First-principles data

Sr2MgS3 (space group Pnma)
functional: DFT (r2SCAN)
bulk modulus: 50 GPa

skutterudite Ir2Sn3Te3
functional: r²SCAN+rVV10
bulk modulus: 98 GPa

ZrY6S8 (space group Fm-3m)
functional: DFT (r2SCAN)
bulk modulus: 89 GPa

sodalite-type Al6Sr4O12Te
functional: DFT (r2SCAN)
bulk modulus: 88 GPa